1. amorphous form of InGaZnO4, In atom (with a share of the trapped electrons; neighbours O at 2.16, 2.18 and 2.32 Å; H at 2.12 Å; nearest metal Zn at 2.63 Å; 1.94 Å from the defect) at an O vacancy holding one H (charge -1; as H on metal; the missing O was bonded to 2 In and 1 Zn; nearest metals In at 1.9 Å, Zn at 2.2 Å, In at 2.2 Å, Ga at 3.3 Å and Ga at 3.6 Å): LAK ΔSCF on r2SCAN geometries (remark: not checked against measurements; a learned potential made the glass; it may ionize in a larger cell; metals trap two of the electrons, and in HSE06 such forms are almost never as stable as charge +1; includes a lasting rearrangement of the glass; without the cell's charged background, about 0.2 eV higher per unit of positive charge) In 3d core-level binding energy shift relative to the In average in the defect-free film -0.47 eV